Compound & Symmetry & Functional & Result \\
\hline
tetragonal Sc4TiN5 & I4/mmm & r2SCAN+rVV10 & shear modulus 181 GPa; Young's modulus 430 GPa \\
tetragonal RbLaSe4 & P4/nbm & r2SCAN+rVV10 & density 5.00 g/cm³; energy above competing phases 7 meV/atom; cohesive energy 4.06 eV/atom \\